Computed values

Q: What does r²SCAN (on a learned potential's structures, which DFT didn't relax again where its forces were small, with any size correction from that potential's own relaxations) give for pyrochlore Y2Ti2O7 (space group Fd-3m) (ion: O, by: vacancy, directions: 3)?
A: The migration barrier for O by vacancies in all three directions is 0.45 eV.

Task: estimate the r²SCAN+U (on a learned potential's structures, which DFT didn't relax again where its forces were small, with any size correction from that potential's own relaxations) result for BaCuO2 (space group P42/mmc) (ion: O, by: vacancy, directions: 3) (remark: here with no correction for the supercell's size).
Answer: migration barrier for O by vacancies in all three directions 0.75 eV